First-principles data

atomic C adlayer on Rh(100), surface cell area 1.16 nm² by rev-vdW-DF2 → work function for an areal density of 12.0 adsorbates per nm² 5.64 eV, average Bader charge per adsorbate at a coverage of 12.0 nm⁻² -0.52 e
tantalum phosphide (TaP) [I4_1md, No. 109], free-standing wire, 1.7 nm across and running along [100],, 48 atoms per unit cell, composition Ta24P24 by RPBE on rescaled r2SCAN geometries (remark: this method missed its lab check on elements' work functions) → electron work function 4.05 eV
palladium monosilicide (PdSi) [Pnma, No. 62], free-standing wire, 0.99 nm across and running along [010],, 18 atoms per unit cell, composition Pd9Si9 by RPBE on rescaled r2SCAN geometries (remark: this method missed its lab check on elements' work functions) → electron work function 4.45 eV
copper (Cu) [Fm-3m, No. 225], free-standing (110) nanofilm (thickness 1.14 nm), slab of 9 atomic layers, ordered H adlayer (5.5 atoms/nm²) on the top surface by PBEsol on rescaled r2SCAN geometries (remark: this method missed its lab check on elements' work functions) → (Φ_top + Φ_bottom)/2 4.78 eV
Pt2Al3 [P-3m1], free-standing 0.44 nm diameter [0001] nanowire, 5 atoms per repeat, as Al3Pt2 by PBEsol on rescaled r2SCAN geometries (remark: this method missed its lab check on elements' work functions) → electron work function 4.38 eV
Al3Ni2 [P-3m1, No. 164], free-standing (11-20) nanofilm (thickness 0.2 nm), 1-atomic-layer slab by PBEsol on rescaled r2SCAN geometries (remark: this method missed its lab check on elements' work functions) → electron work function 4.64 eV
initially bare Ag(111), after adsorbing 1.2 Br per nm², 0.86 nm² cell by rev-vdW-DF2//r2SCAN+rVV10 (remark: r2SCAN+rVV10 missed its lab check on level shifts) → φ 5.02 eV, change in work function from the unmodified surface 0.28 eV
WC [P-6m2], free-standing 0.71 nm thick (0001) film, 5 atomic layers, both faces W-terminated, with 6.8 O atoms/nm² adsorbed in an ordered layer on the top face by PBEsol on rescaled r2SCAN geometries (remark: this method missed its lab check on elements' work functions) → (Φ_top + Φ_bottom)/2 5.16 eV
H adsorbed on clean NbN(100), coverage 2.6 nm⁻², 0.78 nm² surface cell by RPBE//r2SCAN+rVV10 → φ 4.11 eV, change in work function from the unmodified surface 1.10 eV
osmium monosilicide (OsSi) [Pm-3m, No. 221], free-standing wire, 0.81 nm across and running along [100],, 12 atoms per unit cell, composition Os6Si6 by PBEsol on rescaled r2SCAN geometries (remark: this method missed its lab check on elements' work functions) → electron work function 4.66 eV
initially unpassivated gold (100) surface with sulfur adsorbed to an areal density of 11.9 atoms/nm², 1.34 nm² surface cell by rev-vdW-DF2//r2SCAN+rVV10 (remark: a rebuilt layer, which a real surface needn't reach; r2SCAN+rVV10 missed its lab check on level shifts) → φ 6.00 eV, change in work function from the unmodified surface 0.70 eV
Al3Ir [P63/mmc], free-standing 0.39 nm thick (0001) film, 3 atomic layers, both faces Al-terminated and cut 1.32 Å above the next Al/Ir layer by RPBE on rescaled r2SCAN geometries (remark: this method missed its lab check on elements' work functions; run without spin, though it may be magnetic) → electron work function 3.41 eV
titanium disilicide (TiSi2) [Cmcm, No. 63], free-standing (110) nanofilm (thickness 0.8 nm), 14-layer slab, Si-terminated on both sides, outermost Si–Si interlayer spacing 0.40 Å before relaxation by PBEsol on rescaled r2SCAN geometries (remark: this method missed its lab check on elements' work functions) → electron work function 5.08 eV
TaN [Fm-3m], free-standing 0.64 nm thick (111) film, 5 atomic layers, both faces Ta-terminated by PBEsol on rescaled r2SCAN geometries (remark: this method missed its lab check on elements' work functions) → electron work function 4.95 eV
Ir(111), with a quarter layer of O in fcc hollows (2×2), after adsorbing 23.6 F per nm², 1.02 nm² cell by r2SCAN+rVV10 (remark: a rebuilt layer, which a real surface needn't reach; this method missed its lab check on level shifts) → φ 8.29 eV, change in work function from the unmodified surface 2.53 eV
platinum (Pt) [Fm-3m, No. 225], free-standing (111) nanofilm (thickness 0.68 nm), slab of 3 atomic layers, ordered Cl adlayer (7.5 atoms/nm²) on the top surface by RPBE on rescaled PBEsol geometries (remark: this method missed its lab check on elements' work functions) → (Φ_top + Φ_bottom)/2 5.52 eV